[r2SCAN+rVV10] clean GaN(10-10) surface, C atom (bonded to O and 2 C) of intact adsorbed hexafluoroacetylacetone (enol), adsorbate coverage of 1.01 per nm² (remark: at best metastable, as a reacted form is lower): C–O bond length = 1.26 Å, minimum bond distance r_min(C–C) = 1.41 Å, d_max(C–C) = 1.55 Å, height above the topmost non-hydrogen atom of the adsorbate-free surface = 2.2 Å
[r2SCAN+rVV10] clean Pt(111) surface, C atom (in C5MoO5; bonded to O and Mo) of reacted Mo(CO)6 (split into C5MoO5 (on Pt) and CO (on Pt)), adsorbate coverage of 0.94 per nm² (remark: other products may be lower): C–O bond length = 1.13 Å, C–Mo bond length = 2.06 Å, height above the topmost non-hydrogen atom of the adsorbate-free surface = 4.2 Å